Q: What does DFT (r2SCAN) give for WTiO4 (Pmn21, orthorhombic) (pressure: 6 GPa)?
A: The maximum first-shell O–neighbour separation r_max is 2.062 angstrom and the volumetric change is -2.245 %.

Q: What does DFT (PBE) give for GeSi2O6 (C222) (-1.5% biaxial strain in the (001) plane)?
A: The maximum first-shell O–neighbour separation r_max is 1.741 angstrom and the ε_⊥ (normal to the (001) plane) is 1.831 %.

Q: What does DFT (PBEsol) give for InGaO3 (Cm, monoclinic) (uniaxial [001] strain of +0.8%)?
A: The maximum first-shell O–neighbour separation r_max is 2.183 angstrom and the average lateral strain is -0.373 %.

Q: What does DFT (PBE) give for RuNbO4 (Cmmm) (+1.6% uniaxial strain along [100])?
A: The maximum first-shell O–neighbour separation r_max is 2.043 angstrom and the average lateral strain is -0.329 %.